According to PBEsol, KNaPH [P3m1] has a hole eff. mass (directional harmonic avg.) of 1.020 m_0, a Hill-averaged shear modulus GH of 9.51 GPa, a VRH Young's modulus of 24.36 GPa, a single-crystal elastic constant C11 of 46.47 GPa and a single-crystal elastic constant C12 of 19.00 GPa.
At the r2SCAN+D3(BJ) level, a 2D slab of 2H-WS2 (3-layer slab) shows a hole eff. mass (directional harmonic avg.) of 0.736 m_0.
According to HSE06, rhombohedral Sr2ScBiO6 [R-3, no. 148] (remark: doubtful) has a hole eff. mass (directional harmonic avg.) of 1.145 m_0.
According to LDA, tetragonal Rb2MgSnTe4 [I-42m, no. 121] has a hole eff. mass (directional harmonic avg.) of 0.660 m_0.